Simulation summary

According to PBE+D3, ordered InSe$_{0.5}$S$_{0.5}$ (space group R3m) has a hole mass (harmonic mean over directions) of 0.166 m_e. According to DFT-PBE, TiZrHf$_2$O$_8$ (space group C222) has a highest zone-centre vibration of the computed cell of 812.1 cm⁻¹. At the DFT-r2SCAN level, a neutral N monovacancy (V$_{\mathrm{N}}$) (site 1 of 6) in Zr$_2$HfN$_3$ (space group Cm) (supercell of 36 atoms) shows a mean outward shift of the defect site's first shell of neighbours of 0.034 Å and a largest shift of a host atom of 0.086 Å. According to DFT-PBEsol, a neutral Ge monovacancy (V$_{\mathrm{Ge}}$) (site 3 of 11) in PbGe$_{11}$ (space group P3m1) (supercell of 48 atoms) (remark: doubtful) has a density of states within about 0.4 eV of the Fermi level of 0.212 states/eV per atom.